DFT results

Task: estimate the HSE result for a selenium-vacancy complex (Se_Si–v_Si) in c-Si (charge 0, spin 1, about C3v symmetry, nucleus: Si with 3 Si at 2.35 to 2.37 Å, with the most spin, mean of 3 alike) (remark: the ground state is unsure; the isotropic part lacks core polarization).
Answer: smallest-magnitude principal value of the ²⁹Si hyperfine tensor -217 MHz, ²⁹Si hyperfine parameter A2 (principal values ordered by magnitude) -218 MHz and largest-magnitude principal value of the ²⁹Si hyperfine tensor -273 MHz

Q: What does HSE give for interstitial H in 3C-SiC (F-43m) (3C polytype, charge 0, spin 1/2, about Cs symmetry, nucleus: Si with 1 H at 1.66 Å and 3 C at 1.82 Å, with the most spin) (remark: this charge is never the stable one; the cell is far too small for this state; the isotropic part lacks core polarization)?
A: The smallest-magnitude principal value of the ²⁹Si hyperfine tensor is -24.4 MHz, the ²⁹Si hyperfine parameter A2 (principal values ordered by magnitude) is -24.4 MHz and the largest-magnitude principal value of the ²⁹Si hyperfine tensor is -82.4 MHz.